Crystal, System, Theory, Remark, Result
4H-SiC, "complex of an interstitial H atom and an interstitial O atom, spin magnetic moments of 1 and 0 μB in charge states 0 and -1, respectively, metastable in charge state 0", DFT-HSE06, one charge is never the lowest (negative U); such values missed their lab check, free-to-bound emission linewidth at 0 K (electron capture in charge state 0) 0.64 eV
diamond cubic Si, "complex of substitutional Au and an interstitial Mn atom, net magnetization 4 μB (q = 0), 5 μB (q = -1)", HISS, such values missed their lab check, free-to-bound emission linewidth at 0 K (electron capture in charge state 0) 0.10 eV; emission bandwidth at 0 K for hole capture by a center of charge -1 0.11 eV
β-Si3N4, "interstitial Ta atom, spin magnetic moments of 1 and 0 μB in charge states 0 and -1, respectively, metastable in charge state -1", DD-r2SCAN, one charge is never the lowest (negative U); such values missed their lab check, emission bandwidth at 0 K for hole capture by a center of charge -1 0.51 eV
hexagonal La2O3, "substitutional Sc impurity at the La site, net magnetization 1 μB (q = +1), 0 μB (q = 0)", DD-r2SCAN, such values missed their lab check, free-to-bound emission linewidth at 0 K (electron capture in charge state +1) 0.47 eV
monoclinic HfO2, "complex of a substitutional C impurity at the O site and a substitutional Si impurity at the Hf site, O site with Hf coordination number 4 and average bond distance 2.20 Å, supercell moment 1 μB for charge +1, 0 μB for charge 0", DFT-HSE06, it has rearranged away from the named sites; one charge is never the lowest (negative U); such values missed their lab check, free-to-bound emission linewidth at 0 K (electron capture in charge state +1) 0.52 eV
α-GaN, "complex of a substitutional Cd impurity at the Ga site and a substitutional Cd impurity at the Ga site, net magnetization 2 μB (q = 0), 1 μB (q = -1)", DFT-r2SCAN, such values missed their lab check, free-to-bound emission linewidth at 0 K (electron capture in charge state 0) 0.28 eV
α-Al2O3, "substitutional Tc impurity at the Al site, net magnetization 3 μB (q = +1), 2 μB (q = 0)", HISS, such values missed their lab check, free-to-bound emission linewidth at 0 K (electron capture in charge state +1) 0.75 eV; emission bandwidth at 0 K for hole capture by a center of charge 0 0.75 eV
β-Ga2O3, "complex of a substitutional Li impurity at the Ga site and a missing O atom, CN(Ga site) = 6 O at 2.00 Å on average, CN(O site) = 3 Ga at 1.87 Å on average, total moment 1 μ_B in the -1 charge state and 0 μ_B in the -2 charge state, using the metastable structure of the -1 charge state", DFT-HSE06, one charge is never the lowest (negative U); the host also self-traps holes; such values missed their lab check, emission bandwidth at 0 K for hole capture by a center of charge -2 0.51 eV